Relaxed structures from a DFT study of interstitial Ti in Ge4Se3S (P-1)

They can include metastable forms and reference structures, such as a clean host or a free molecule. Learned potentials proposed many of the starting structures, and made any amorphous part.

A periodic cell (32 Ge, 8 S, 24 Se and 1 Ti atoms, charge -2), relaxed in DD-RSH-CAM with forces of up to 0.10 eV/Å left:
65
Lattice="-11.7588 0.0165 -0.0215 3.5389 -2.9523 -10.8487 -3.7098 -11.5476 0.0072" pbc="T T T"
Ge -11.716 -13.373 -9.493
Ge -5.914 -13.441 -9.526
Ge -1.139 -7.707 -9.537
Ge -7 -7.416 -9.53
Ge -3.451 -10.599 -9.372
Ge -9.288 -10.335 -9.358
Ge 1.226 -4.743 -9.408
Se -2.499 -13.721 -9.282
Se -1.328 -5.16 -9.25
Ge -4.596 -4.694 -9.35
Se -8.374 -13.717 -9.186
Se -0.039 -10.813 -9.212
Se -3.64 -8.05 -9.206
Se -9.497 -7.789 -9.195
Se -7.105 -4.894 -9.153
Se -5.949 -10.985 -9.027
S -2.893 -10.945 -7.028
S -8.918 -10.641 -6.964
Se -0.723 -7.968 -7.012
Se -6.615 -7.597 -6.995
S -4.069 -5.094 -6.996
S 1.177 -4.92 -7.002
Se -1.559 -2.363 -7.026
Se -7.744 -2.142 -6.987
Ge -2.693 -13.355 -6.731
Ge -9.018 -13.064 -6.693
Ge -12.284 -10.508 -6.74
Ge -4.096 -7.509 -6.695
Ge -10.007 -7.229 -6.671
Ge -7.599 -5.238 -6.656
Ge -1.302 -4.908 -6.639
Ge -6.506 -10.477 -6.515
Ge -5.593 -4.375 -5.236
Ge -6.519 -12.682 -5.141
Ge -10.184 -9.751 -4.191
Ge -4.288 -9.674 -4.156
Ge -8.963 -1.212 -4.191
Ge -7.912 -7.043 -4.088
Se -4.265 -12.205 -3.954
Ge -2.072 -6.878 -4.047
Ge 0.393 -3.901 -4.029
Se -5.431 -6.572 -3.908
Se -10.17 -12.278 -3.798
S -7.808 -9.464 -3.805
S -1.924 -9.335 -3.769
Se -11.308 -6.435 -3.779
S -8.926 -3.596 -3.788
S -2.728 -3.955 -3.731
Ti -4.462 -2.472 -3.687
Se -10.742 -9.364 -1.653
Se -5.832 -3.579 -1.724
Se -9.466 -0.683 -1.679
Se -4.917 -9.364 -1.646
Se -8.319 -6.486 -1.597
Se -11.775 -3.54 -1.555
Se -3.595 -0.913 -1.634
Se -2.45 -6.587 -1.509
Ge -8.372 -3.898 -1.457
Ge -7.402 -9.88 -1.433
Ge -13.272 -9.7 -1.434
Ge -0.244 -1.022 -1.404
Ge -10.814 -6.852 -1.276
Ge -4.97 -6.799 -1.338
Ge -2.562 -4.021 -1.348
Ge -5.911 -1.244 -0.802

A periodic cell (32 Ge, 8 S, 24 Se and 1 Ti atoms, charge -2), relaxed in DD-RSH-CAM:
65
Lattice="-11.7588 0.0165 -0.0215 3.5389 -2.9523 -10.8487 -3.7098 -11.5476 0.0072" pbc="T T T"
Ge -11.732 -13.354 -9.517
Ge -5.928 -13.404 -9.542
Ge -1.146 -7.714 -9.531
Ge -6.997 -7.431 -9.547
Ge -3.45 -10.58 -9.391
Ge -9.306 -10.34 -9.392
Ge -4.619 -4.691 -9.361
Ge 1.228 -4.729 -9.412
Se -2.516 -13.709 -9.274
Se -1.319 -5.158 -9.252
Se -8.402 -13.703 -9.218
Se -0.057 -10.8 -9.211
Se -3.649 -8.04 -9.195
Se -9.492 -7.794 -9.173
Se -7.119 -4.908 -9.165
Se -5.955 -10.956 -9.041
S -2.904 -10.927 -7.039
S -8.937 -10.668 -6.996
Se -0.727 -7.955 -7.002
Se -6.616 -7.62 -7.001
S -4.086 -5.081 -7.002
S 1.174 -4.885 -6.999
Se -1.563 -2.367 -7.037
Se -7.705 -2.097 -7.009
Ge -8.973 -13.056 -6.754
Ge -2.685 -13.326 -6.725
Ge -12.288 -10.509 -6.731
Ge -4.095 -7.508 -6.68
Ge -7.609 -5.296 -6.666
Ge -10 -7.197 -6.65
Ge -1.283 -4.922 -6.643
Ge -6.511 -10.505 -6.542
Ge -5.623 -4.38 -5.308
Ge -6.502 -12.717 -5.215
Ge -10.166 -9.751 -4.177
Ge -4.293 -9.672 -4.164
Ge -8.958 -1.205 -4.199
Ge -7.906 -7.034 -4.108
Ge -2.072 -6.895 -4.036
Ge 0.397 -3.909 -4.01
Se -4.279 -12.212 -3.949
Se -5.433 -6.553 -3.89
Se -10.155 -12.291 -3.776
S -7.799 -9.457 -3.804
S -1.927 -9.346 -3.763
Se -11.301 -6.448 -3.785
S -8.924 -3.588 -3.801
S -2.706 -3.975 -3.677
Ti -4.46 -2.495 -3.609
Se -5.882 -3.601 -1.653
Se -9.467 -0.68 -1.678
Se -10.731 -9.363 -1.647
Se -4.893 -9.382 -1.641
Se -8.327 -6.477 -1.611
Se -3.575 -0.884 -1.604
Se -2.433 -6.608 -1.491
Se -11.743 -3.558 -1.531
Ge -7.391 -9.862 -1.425
Ge -13.273 -9.699 -1.429
Ge -8.422 -3.897 -1.447
Ge -0.232 -1.022 -1.384
Ge -10.817 -6.853 -1.282
Ge -4.962 -6.822 -1.313
Ge -2.516 -4.055 -1.322
Ge -5.92 -1.235 -0.798

A periodic cell (32 Ge, 8 S, 24 Se and 1 Ti atoms, charge -1, net moment 3 μB), relaxed in DD-RSH-CAM:
65
Lattice="-11.7588 0.0165 -0.0215 3.5389 -2.9523 -10.8487 -3.7098 -11.5476 0.0072" pbc="T T T"
Ge -6.993 -7.543 -9.639
Ge -5.918 -13.426 -9.505
Ge -11.712 -13.349 -9.466
Ge -1.09 -7.664 -9.547
Ge -3.423 -10.578 -9.397
Ge -9.333 -10.372 -9.401
Ge 1.235 -4.718 -9.425
Se -2.5 -13.701 -9.255
Ge -4.58 -4.767 -9.342
Se -0.073 -10.805 -9.178
Se -3.601 -8.036 -9.245
Se -1.304 -5.117 -9.244
Se -5.949 -10.946 -9.059
Se -9.467 -7.844 -9.148
Se -7.089 -5.039 -9.126
Se -8.37 -13.781 -9.03
Se -6.473 -7.889 -7.075
S -2.945 -10.897 -7.042
S -8.889 -10.787 -6.99
Se -0.736 -7.922 -7.035
S -4.057 -5.227 -7.007
S 1.245 -4.863 -7.008
Se -1.517 -2.361 -7.014
Se -7.679 -2.155 -6.992
Ge -2.701 -13.299 -6.733
Ge -12.339 -10.423 -6.704
Ge -3.919 -7.632 -6.732
Ge -7.575 -5.637 -6.711
Ge -1.192 -4.947 -6.67
Ge -9.033 -13.147 -6.644
Ge -6.519 -10.564 -6.602
Ge -9.865 -7.135 -6.643
Ge -5.652 -4.572 -5.351
Ge -6.299 -12.745 -5.054
Ge -10.281 -9.664 -4.085
Ge -4.275 -9.656 -4.15
Ge -9.034 -1.155 -4.136
Ge -7.91 -7.046 -4.01
Ge -2.142 -6.691 -4.026
Ge 0.384 -3.852 -3.986
Se -4.161 -12.226 -3.904
Se -5.417 -6.652 -3.889
Ti -4.674 -2.434 -3.927
S -1.957 -9.281 -3.759
Se -11.341 -6.384 -3.797
S -2.688 -3.966 -3.773
S -8.92 -3.536 -3.78
S -7.888 -9.424 -3.746
Se -10.296 -12.171 -3.619
Se -5.891 -3.531 -1.73
Se -3.618 -0.818 -1.744
Se -4.9 -9.377 -1.645
Se -10.805 -9.273 -1.587
Se -8.346 -6.436 -1.583
Se -9.507 -0.628 -1.619
Se -2.444 -6.54 -1.48
Ge -2.564 -3.946 -1.461
Ge -8.404 -3.841 -1.462
Se -11.749 -3.541 -1.512
Ge -7.408 -9.856 -1.402
Ge -13.362 -9.614 -1.445
Ge -10.866 -6.752 -1.313
Ge -4.949 -6.82 -1.294
Ge -0.244 -1.026 -1.317
Ge -5.995 -1.129 -1.028

A periodic cell (32 Ge, 8 S, 24 Se and 1 Ti atoms, charge +1, net moment 3 μB), relaxed in DD-RSH-CAM with forces of up to 0.10 eV/Å left:
65
Lattice="-11.7588 0.0165 -0.0215 3.5389 -2.9523 -10.8487 -3.7098 -11.5476 0.0072" pbc="T T T"
Ge -4.824 -4.522 -10.437
Ge -11.875 -13.402 -9.571
Ge -5.946 -13.449 -9.541
Ge -9.279 -10.603 -9.463
Ge -3.452 -10.539 -9.494
Ge -1.063 -7.673 -9.53
Ge -6.886 -7.566 -9.523
Ge 1.343 -4.785 -9.488
Se -8.453 -13.819 -9.328
Se -2.61 -13.805 -9.274
Se -6.996 -5.035 -9.267
Se -5.971 -10.892 -9.247
Se -0.066 -10.891 -9.234
Se -9.397 -8.029 -9.24
Se -3.557 -8.017 -9.22
Se -1.154 -5.149 -9.213
Ti -5.693 -3.678 -7.293
S -3.014 -10.925 -7.112
S -8.779 -10.819 -7.006
Se -0.644 -8.017 -7.017
Se -6.476 -7.901 -7.023
S -3.893 -5.26 -6.997
S -10.108 -5.183 -7.028
Se -1.859 -2.204 -7.027
Se -7.826 -2.126 -6.976
Ge -3.035 -13.324 -6.784
Ge -0.644 -10.549 -6.768
Ge -6.4 -10.432 -6.749
Ge -9.89 -7.606 -6.74
Ge -3.959 -7.621 -6.684
Ge -1.609 -4.739 -6.682
Ge -8.06 -4.572 -6.148
Ge -8.637 -12.907 -5.98
Ge -8.957 -1.24 -4.6
Ge -10.204 -9.666 -4.19
Ge -2.014 -6.965 -4.162
Ge -5.271 -4.079 -4.163
Ge 0.362 -4.04 -4.185
Ge -4.329 -9.743 -4.119
Ge -7.822 -6.97 -4.145
Ge -2.972 -1.199 -4.056
Se -10.155 -12.266 -3.956
S -8.938 -3.633 -3.984
Se -4.172 -12.309 -3.876
Se -11.254 -6.546 -3.858
S -1.959 -9.36 -3.782
S -7.821 -9.35 -3.807
Se -5.305 -6.587 -3.815
S -2.934 -3.601 -3.782
Se -9.443 -0.687 -1.83
Se -10.753 -9.397 -1.68
Se -8.295 -6.505 -1.656
Se -11.745 -3.625 -1.68
Se -5.893 -3.631 -1.693
Se -4.865 -9.406 -1.599
Se -2.409 -6.5 -1.63
Se -3.522 -0.687 -1.597
Ge -8.378 -3.993 -1.491
Ge -13.276 -9.689 -1.434
Ge -7.396 -9.678 -1.391
Ge -2.501 -3.983 -1.367
Ge -5.978 -1.123 -1.38
Ge -10.822 -6.861 -1.34
Ge -4.903 -6.869 -1.265
Ge -0.149 -1.118 -1.346

A periodic cell (32 Ge, 8 S and 24 Se atoms), relaxed in DD-RSH-CAM:
64
Lattice="-11.7588 0.0165 -0.0215 3.5389 -2.9523 -10.8487 -3.7098 -11.5476 0.0072" pbc="T T T"
Ge -11.741 -13.441 -9.553
Ge -6.948 -7.666 -9.552
Ge -5.862 -13.439 -9.542
Ge -9.295 -10.583 -9.455
Ge -1.074 -7.669 -9.538
Ge -4.51 -4.808 -9.456
Ge -3.421 -10.579 -9.445
Ge 1.369 -4.813 -9.445
Se -8.36 -13.823 -9.223
Se -2.48 -13.83 -9.203
Se -5.945 -10.909 -9.228
Se -0.061 -10.928 -9.212
Se -9.444 -8.05 -9.237
Se -3.567 -8.048 -9.218
Se -7.032 -5.138 -9.234
Se -1.152 -5.138 -9.218
S -8.846 -10.935 -7.079
S -2.961 -10.933 -7.073
S -9.935 -5.158 -7.09
S -4.065 -5.156 -7.081
Se -6.525 -7.993 -7.035
Se -0.634 -8.005 -7.026
Se -7.606 -2.224 -7.048
Se -1.737 -2.224 -7.037
Ge -8.793 -13.342 -6.717
Ge -2.927 -13.334 -6.704
Ge -12.341 -10.532 -6.745
Ge -6.464 -10.545 -6.731
Ge -9.878 -7.564 -6.732
Ge -4.006 -7.558 -6.709
Ge -7.557 -4.767 -6.745
Ge -1.689 -4.765 -6.725
Ge -10.196 -9.774 -4.162
Ge -7.854 -6.988 -4.202
Ge -1.996 -6.959 -4.151
Ge -11.277 -3.976 -4.163
Ge -8.969 -1.189 -4.153
Ge -4.34 -9.74 -4.126
Ge -5.427 -3.964 -4.137
Ge -3.114 -1.153 -4.138
Se -5.345 -6.518 -3.853
Se -10.158 -12.313 -3.833
Se -4.292 -12.282 -3.837
S -7.811 -9.393 -3.816
S -1.956 -9.361 -3.782
Se -11.234 -6.517 -3.85
S -8.907 -3.589 -3.792
S -3.052 -3.56 -3.797
Se -10.725 -9.387 -1.669
Se -8.311 -6.484 -1.684
Se -2.447 -6.456 -1.653
Se -11.827 -3.588 -1.675
Se -9.414 -0.683 -1.658
Se -4.86 -9.376 -1.635
Se -5.944 -3.609 -1.641
Se -3.531 -0.689 -1.632
Ge -13.249 -9.697 -1.427
Ge -7.385 -9.699 -1.423
Ge -8.46 -3.961 -1.414
Ge -2.587 -3.925 -1.429
Ge -10.8 -6.865 -1.338
Ge -4.942 -6.838 -1.337
Ge -6.028 -1.076 -1.319
Ge -0.157 -1.08 -1.337

A periodic cell (32 Ge, 8 S, 24 Se and 1 Ti atoms, charge -1, net moment 1 μB), relaxed in HSE06 with forces of up to 0.11 eV/Å left:
65
Lattice="-11.7588 0.0165 -0.0215 3.5389 -2.9523 -10.8487 -3.7098 -11.5476 0.0072" pbc="T T T"
Ge -5.916 -13.406 -9.544
Ge -11.74 -13.338 -9.478
Ge -1.143 -7.702 -9.526
Ge -7.008 -7.435 -9.508
Ge -3.446 -10.564 -9.378
Ge -9.327 -10.327 -9.397
Ge 1.244 -4.725 -9.399
Se -2.523 -13.707 -9.251
Se -1.295 -5.156 -9.251
Ge -4.602 -4.683 -9.344
Se -8.39 -13.7 -9.244
Se -0.07 -10.793 -9.203
Se -3.645 -8.029 -9.196
Se -9.504 -7.783 -9.178
Se -7.091 -4.912 -9.146
Se -5.943 -10.972 -9.043
S -2.926 -10.909 -7.036
S -8.907 -10.695 -7.026
Se -0.733 -7.958 -7.011
Se -6.615 -7.612 -6.984
S -4.063 -5.079 -7.001
S 1.189 -4.892 -6.996
Se -1.587 -2.378 -7.031
Se -7.661 -2.102 -7.005
Ge -8.952 -13.071 -6.805
Ge -2.755 -13.305 -6.738
Ge -12.304 -10.488 -6.735
Ge -4.098 -7.5 -6.7
Ge -10.015 -7.196 -6.675
Ge -7.59 -5.273 -6.672
Ge -1.281 -4.916 -6.654
Ge -6.492 -10.507 -6.551
Ge -5.605 -4.393 -5.288
Ge -6.521 -12.702 -5.185
Ge -4.289 -9.699 -4.163
Ge -8.94 -1.226 -4.201
Ge -10.199 -9.775 -4.14
Ge -7.911 -7.028 -4.075
Se -4.28 -12.227 -3.967
Ge -2.074 -6.904 -4.027
Ge -11.34 -3.915 -4.025
Se -5.438 -6.549 -3.904
S -7.83 -9.446 -3.795
S -1.93 -9.354 -3.771
Se -11.308 -6.461 -3.788
S -8.902 -3.604 -3.795
Se -10.17 -12.291 -3.72
S -2.692 -3.965 -3.686
Ti -4.444 -2.51 -3.575
Se -4.91 -9.367 -1.665
Se -9.475 -0.694 -1.702
Se -10.745 -9.372 -1.635
Se -8.331 -6.479 -1.599
Se -5.88 -3.591 -1.623
Se -3.584 -0.857 -1.613
Se -2.44 -6.602 -1.499
Ge -8.419 -3.901 -1.453
Se -11.735 -3.562 -1.54
Ge -7.403 -9.843 -1.444
Ge -13.283 -9.716 -1.444
Ge -0.235 -1.04 -1.432
Ge -10.825 -6.857 -1.301
Ge -4.963 -6.813 -1.341
Ge -2.504 -4.054 -1.324
Ge -5.924 -1.224 -0.817

A periodic cell (32 Ge, 8 S, 24 Se and 1 Ti atoms, charge -1, net moment 1 μB), relaxed in DD-RSH-CAM:
65
Lattice="-11.7588 0.0165 -0.0215 3.5389 -2.9523 -10.8487 -3.7098 -11.5476 0.0072" pbc="T T T"
Ge -5.875 -13.423 -9.561
Ge -11.716 -13.335 -9.463
Ge -1.141 -7.68 -9.521
Ge -7.019 -7.423 -9.535
Ge -3.431 -10.562 -9.371
Ge -9.322 -10.308 -9.41
Ge -4.633 -4.71 -9.352
Ge 1.215 -4.717 -9.412
Se -8.371 -13.711 -9.267
Se -2.507 -13.691 -9.248
Se -0.065 -10.784 -9.199
Se -3.644 -8.022 -9.194
Se -9.507 -7.77 -9.161
Se -1.326 -5.142 -9.247
Se -5.927 -10.978 -9.051
Se -7.138 -4.909 -9.129
Se -1.567 -2.402 -7.052
S -2.922 -10.899 -7.021
S -8.89 -10.687 -7.031
Se -0.742 -7.944 -6.998
Se -6.604 -7.659 -7
S -4.088 -5.081 -7.008
S 1.185 -4.869 -6.992
Se -7.618 -2.08 -6.981
Ge -8.903 -13.057 -6.855
Ge -2.747 -13.294 -6.725
Ge -12.292 -10.479 -6.722
Ge -4.081 -7.498 -6.692
Ge -7.614 -5.374 -6.667
Ge -1.253 -4.956 -6.676
Ge -6.476 -10.52 -6.565
Ge -9.996 -7.166 -6.644
Ge -5.635 -4.414 -5.304
Ge -6.529 -12.745 -5.232
Ge -4.274 -9.709 -4.179
Ge -8.968 -1.216 -4.178
Ge -10.202 -9.745 -4.123
Ge -7.899 -7.039 -4.063
Se -4.268 -12.242 -3.964
Ge -2.075 -6.91 -4.04
Ge -11.358 -3.902 -4.025
Se -5.428 -6.565 -3.893
S -7.824 -9.451 -3.782
S -1.911 -9.361 -3.768
Se -11.303 -6.457 -3.791
S -8.923 -3.593 -3.787
Se -10.174 -12.287 -3.681
S -2.693 -3.984 -3.683
Ti -4.452 -2.535 -3.568
Se -4.893 -9.384 -1.664
Se -9.491 -0.688 -1.674
Se -10.75 -9.344 -1.625
Se -8.329 -6.472 -1.592
Se -5.903 -3.589 -1.614
Se -3.588 -0.854 -1.609
Se -2.43 -6.613 -1.492
Se -11.744 -3.556 -1.53
Ge -7.386 -9.843 -1.425
Ge -13.293 -9.701 -1.433
Ge -8.438 -3.896 -1.441
Ge -0.256 -1.03 -1.425
Ge -10.831 -6.827 -1.297
Ge -4.952 -6.832 -1.32
Ge -2.513 -4.063 -1.315
Ge -5.995 -1.162 -0.981

A periodic cell (32 Ge, 8 S, 24 Se and 1 Ti atoms, charge +3, atomic moments summing to 0.8 μB), relaxed in r2SCAN+rVV10:
65
Lattice="-11.7588 0.0165 -0.0215 3.5389 -2.9523 -10.8487 -3.7098 -11.5476 0.0072" pbc="T T T"
Ge 1.024 -4.538 -10.434
Ge -5.983 -13.399 -9.577
Ge -11.833 -13.455 -9.521
Ge -9.341 -10.531 -9.538
Ge -6.913 -7.668 -9.54
Ge -0.976 -7.586 -9.467
Ge -3.389 -10.629 -9.384
Ge -4.485 -4.79 -9.448
Se -8.461 -13.804 -9.277
Se -9.421 -7.994 -9.282
Se -2.596 -13.902 -9.154
Se -5.938 -10.883 -9.232
Se -0.1 -10.919 -9.235
Se -3.487 -8.065 -9.196
Se -7.006 -5.141 -9.249
Se -1.049 -5.035 -9.102
S -8.909 -10.9 -7.154
S -9.771 -5.254 -7.054
Ti 0.24 -3.726 -7.135
Se -6.513 -8.003 -7.029
Se -0.564 -7.937 -6.998
S -4.203 -5.196 -6.987
Se -7.676 -2.206 -7.041
Se -1.883 -2.166 -6.959
S -2.866 -10.805 -6.909
Ge -8.89 -13.288 -6.81
Ge -6.543 -10.524 -6.784
Ge -12.208 -10.438 -6.753
Ge -9.806 -7.65 -6.756
Ge -4.005 -7.628 -6.711
Ge -7.443 -4.736 -6.726
Ge -2.148 -4.634 -6.07
Ge -2.84 -12.892 -5.911
Ge -6.772 -12.797 -4.679
Ge -11.087 -4.123 -4.271
Ge -4.355 -9.584 -4.167
Ge -7.896 -6.97 -4.156
Ge -5.545 -4.055 -4.201
Ge -10.244 -9.714 -4.134
Ge -1.958 -6.935 -4.13
Ge -8.911 -1.24 -4.095
Se -4.326 -12.203 -3.953
S -3.066 -3.641 -4.002
Se -10.201 -12.303 -3.887
S -7.86 -9.374 -3.797
S -1.957 -9.304 -3.812
Se -11.192 -6.562 -3.847
Se -5.378 -6.561 -3.826
S -8.808 -3.604 -3.811
Se -11.785 -3.613 -1.886
Se -3.609 -0.676 -1.823
Se -4.89 -9.392 -1.657
Se -2.433 -6.481 -1.654
Se -5.873 -3.626 -1.674
Se -9.423 -0.667 -1.706
Se -10.763 -9.369 -1.621
Se -8.287 -6.502 -1.626
Ge -2.518 -3.986 -1.534
Ge -7.417 -9.693 -1.437
Ge -13.291 -9.641 -1.433
Ge -6.064 -1.113 -1.357
Ge -0.118 -1.137 -1.435
Ge -4.961 -6.855 -1.309
Ge -10.786 -6.831 -1.274
Ge -8.376 -3.995 -1.35
